First-principles data

Compound; Theory; K0 [GPa]
α-Ti₂Be₁₇; DFT (r2SCAN); 130